an extra Nb atom in amorphous WSi2, relaxed from the largest voids, mean over sites by r2SCAN (remark: a learned potential made the glass) → atoms-in-molecules (AIM) charge on Nb in its relaxed site 0.93 e, volume of the Bader basin of Nb at its resting site 13.9 Å3, local magnetic moment of Nb in the relaxed position 0 μ_B, nearest-neighbour distance from Nb at its equilibrium position 2.52 Å
BCl3/β-Si3N4(10-10) with 4.5 NH2 and 4.5 NH per nm², molecularly adsorbed at 0.76 per nm² by r2SCAN+rVV10 → adsorbate charge state from Bader charge analysis (net charge, electron gain negative) -0.08 e, E_vac(after adsorption) − E_vac(before adsorption) 0.88 eV